First-principles data

* SiC (No. 186), 6H polytype, in shear on (10-10) along [-12-10], other stresses relaxed: HSE06 on r2SCAN geometries (remark: the same calculation in r2SCAN missed its lab check) ideal shear strength (estimated at r2SCAN's peak strain) 38.1 GPa
* Mo2C (Pbcn), ζ-Fe2N-type structure, axes a < c < b, in shear on (100) along [001], other stresses relaxed: DFT (PBEsol) (remark: the same calculation in r2SCAN missed its lab check) ideal shear strength (first peak of the true stress) 22.5 GPa
* Ni2Al3 (No. 164), D513 structure, in shear on (0001) along [-12-10], other stresses relaxed: DFT (PBEsol) (remark: the same calculation in r2SCAN missed its lab check; the indices depend on the axes' setting, which may be turned 180° about c from the usual one) ideal shear strength (first peak of the true stress) 14.3 GPa
* AlN (F-43m), in shear on (111) along [1-10], other stresses relaxed: DFT (r2SCAN) (remark: this method missed its lab check) ideal shear strength (first peak of the true stress) 15.0 GPa, ratio of the ideal strength to the shear modulus 0.161
* SrF2 (Fm-3m), fluorite-type structure, in shear on (001) along [100], other stresses relaxed: DFT (r2SCAN) (remark: this method missed its lab check; in r2SCAN an instability sets in before the peak) ideal shear strength (first peak of the true stress) 10.2 GPa, ratio of the ideal strength to the shear modulus 0.309
* Nb (Im-3m), in shear on (110) along [1-10], other stresses relaxed: DFT (PBEsol) (remark: the same calculation in r2SCAN missed its lab check; in r2SCAN an instability sets in before the peak) ideal shear strength (first peak of the true stress) 9.64 GPa
* TiAl3 (No. 139), D022 structure, in shear on (010) along [100], other stresses relaxed: RPBE (remark: the same calculation in r2SCAN missed its lab check) ideal shear strength (first peak of the true stress) 18.4 GPa
* GaAs (No. 216), ordered Al-for-Ga substitution (1 per 8 Ga sites), neutral Ga7AlAs8 cell of symmetry F-43m, in shear on (111) along [11-2], other stresses relaxed: RPBE (remark: not checked against measurements; another distortion may set in much earlier; earlier instabilities weren't tested) ideal shear strength (first peak of the true stress) 5.31 GPa, engineering shear strain at the peak stress 31.5 %, change in the ideal shear strength from the pure host's 0.2 %